Formula; Space group; Case; Method; Remark; Result
aluminium chloride (AlCl₃); #12; sheet, 2 monolayers; HSE06@PBE; -; electron affinity 1.93 eV
WTi₃O₈; #65; neutral vacancy on the Ti sublattice (V_Ti) (site 1 of 2), vs. pure elements, 24 atoms/cell; LDA; doubtful: it includes the strain energy of another functional's geometry; formation energy 4.98 eV
Ta₄As₃P; #5; -; PET-OMat-S (machine-learned potential); -; volume 17.2 Å³ per atom
GeSiO4; P21/c; (001) surface, 9.4 Å film; HSE06@PBE; -; calculated band gap 4.50 eV